Computed values

DFT-r2SCAN gives an In atom (bonded to 5 O; to 6 O without the defect; 3.18 Å from the defect) at interstitial H (charge +1; as a hydroxyl; nearest metals Ga at 2.5 Å, In at 2.7 Å, Ga at 2.9 Å, Ga at 3.2 Å and In at 3.2 Å) in amorphous In-Ga oxide (In:Ga = 3:1) (remark: not checked against measurements; a learned potential made the glass; without the cell's charged background, about 0.2 eV higher per unit of positive charge; with the core hole its sign may differ) an initial-state In 1s binding-energy shift (relative to its element's mean in the defect-free film) of 0.17 eV and an initial-state In 1s binding-energy shift (relative to the same atom without the defect) of 0.49 eV.
rev-vdW-DF2 predicts that the transition state for inward diffusion of O at Al3Sc(111) with mixed Al/Sc termination (the most weakly bound atom of an adsorbed layer of 4.6 O atoms/nm² (4 per cell), with the others left on the surface, between its most stable site up to 2.15 Å deep and that 2.15 to 4.3 Å deep) has a vibrational frequency of O in the fixed host (lower of two modes across the path) of 351 cm⁻¹ and a vibrational frequency of O in the fixed host (higher of two modes across the path) of 652 cm⁻¹.
r2SCAN+rVV10 gives polar orthorhombic (Pca21) ZrO2 with Cr on 6.25% of the cation sites and compensating vacancies on 1.56% of the O sites (stress-free, one quasi-random Zr30Cr2O63 cell) a mean Bader charge of Cr of 1.87 e, a mean Bader charge of Zr of 2.69 e and a mean Bader charge of O of -1.34 e.
r2SCAN+rVV10 gives the removal of one surface atom as InH3(g) on bare InP(110) following hydrogen adsorption, 5.4 × 10¹⁴ cm⁻² H added (1.47 nm² cell) (remark: not checked against measurements; an upper bound) a removal energy (at the easiest site found, with any ligands taken from the surface) of 4.12 eV.
ωB97M(2)//PBE0-D3(BJ) gives gaseous Fe(triaz)2 (triaz: 1,3-diisopropyltriazenido) an energy of the triplet relative to the quintet of 6.8 kJ/mol.
DFT-r2SCAN gives the recoil ejection of MgF from the surface of fluorinated MgO(111), with 13.1 bridging F per nm² (kick along the outward normal to the group MgF as a whole with ligands that it shared with its neighbours, which has 3 Mg-O, 2 Mg-F and 2 F-Mg bonds to the surface and whose Mg lies 0.96 Å below the highest atom, 0.91 nm² cell at 0 K) a mean Bader charge of the F bonded to it (before the kick) of -0.86 e, a mean Bader charge of the Mg bonded to it (before the kick) of 1.68 e and a mean Bader charge of the O bonded to it (before the kick) of -1.66 e.
binary-encounter-Bethe (BEB) theory on Hartree-Fock orbitals with an ωB97M-V threshold predicts that gaseous CoHF2 (name: difluorohydridocobalt) (remark: not checked against measurements; Hartree-Fock's electronic state may differ from DFT's) has a total electron-impact ionization cross section at 100 eV of 5.04 Å², a total electron-impact ionization cross section at 200 eV of 4.86 Å², a total electron-impact ionization cross section at 500 eV of 3.40 Å² and a total electron-impact ionization cross section at 1000 eV of 2.23 Å².
LAK with a full core hole on r2SCAN geometries predicts that the O atom (of those within 4 Å) whose 1s level changes most at an O vacancy (charge +2) in amorphous ternary oxide containing indium and zinc in a mole ratio of 1 to 3 (remark: such values missed their lab check; a learned potential made the glass; some sites include a lasting rearrangement of the glass) has an onset of the O K-edge absorption (where the cross-section reaches 0.25 Mb, with 1 eV broadening, calibrated to ZnO's measured peak, mean over 16 sites) of 531.37 eV, an onset of the O K-edge absorption (where the cross-section reaches 0.25 Mb, with 1 eV broadening, calibrated to ZnO's measured peak, lowest of 16 sites) of 530.71 eV, an onset of the O K-edge absorption (where the cross-section reaches 0.25 Mb, with 1 eV broadening, calibrated to ZnO's measured peak, highest of 16 sites) of 531.77 eV, a scatter (1σ) of the onset of the O K-edge absorption (over 16 sites) of 0.27 eV, an onset of the O K-edge absorption (where the cross-section reaches 0.25 Mb, with 1 eV broadening, calibrated to ZnO's measured peak, mean over the 4 sites where it's bonded to 2 In and 2 Zn) of 531.43 eV and an onset of the O K-edge absorption (where the cross-section reaches 0.25 Mb, with 1 eV broadening, calibrated to ZnO's measured peak, mean over the 6 sites where it's bonded to 1 In and 3 Zn) of 531.54 eV.